{"formula": "HfO2/SiO2/Si0.75Ge0.25(001) (channel strained to Si)", "case": "Hf atom (bonded to 8 O at 2.08 to 2.46 Å; 2.1 Å into the amorphous HfO2 from the SiO2/HfO2 interface nearest the channel's upper face) in a stack", "xc": "DFT-HSE06", "remark": "one small model of the interface; the alloy is an ordered stand-in", "q_IAO(Hf) in the ground state [e]": 1.53}
{"formula": "free-standing (101) slab of polar orthorhombic (Pca21) Hf0.5Zr0.5O2 with 8 cation layers", "case": "c-axis polarization, plane-by-plane Hf/Zr alternation, top and bottom each with 3 × (2 F in place of one O) per 37 Å² cell", "xc": "r2SCAN+rVV10", "remark": "not checked against measurements; it may have no barrier to the lower form; only metastable", "bulk-referenced out-of-plane strain between cation planes 3 and 4 (labeled from the face with positive bound polarization charge) [%]": -3.9, "bulk-referenced out-of-plane strain between cation planes 4 and 5 (labeled from the face with positive bound polarization charge) [%]": 1.1, "bulk-referenced out-of-plane strain between cation planes 5 and 6 (labeled from the face with positive bound polarization charge) [%]": 4.9, "bulk-referenced out-of-plane strain between cation planes 6 and 7 (labeled from the face with positive bound polarization charge) [%]": 4.0}
{"formula": "α-cristobalite SiO2(101) with 4.9 single silanols per nm²", "case": "reaction O-SiHMe2* + H2O → O-SiMe2(OH)* + H2 (co-reactant's ligand exchange; following O-H* + SiH2Me2 → O-SiHMe2* + H2; the grafted Si is bonded to one O of the surface), 1.63 nm² cell", "xc": "HSE06-D3(BJ)//r2SCAN+rVV10 with a ωB97M-V cluster correction", "remark": "r2SCAN+rVV10 missed its lab check on barriers", "reaction barrier with respect to the adsorbed initial state [eV]": 1.65, "transition-state energy relative to the separated reactants [eV]": 1.01, "ΔE‡_rev (adsorbed products → TS) [eV]": 2.45}
{"formula": "W", "sg": "No. 229", "case": "random distribution of Ge on the W sublattice, concentration of 6.0 per 100 host sites", "xc": "DFT-PBEsol", "RMS atomic displacement from lattice sites [angstrom]": 0.02, "ε_max, largest principal strain against the volume-matched perfect crystal, in any cell, ±2 pp [%]": 0.1}